{"compound": "Na2TlInBr4 (sodium thallium indium bromide)", "space_group": "P2/m, monoclinic", "method": "DFT (r2SCAN)", "average distance from the Na site to its 6 nearest neighbors [angstrom]": 3.010}